DFT results

triclinic CaMgTl₂Br₅Cl (P1) / HSE06 (remark: doubtful: it includes the strain energy of another functional's geometry) / alloy formation enthalpy from the R3̄ parent compounds CaMgTl₂Cl₆ and CaMgTl₂Br₆: 0.422 meV/atom